{"formula": "Mn3ClF5", "sg": "Cm", "xc": "r2SCANh", "computed Eg^dir [eV]": 4.03, "density ρ [g/cc]": 3.80, "ΔE vs. competing phases [meV atom⁻¹]": 36}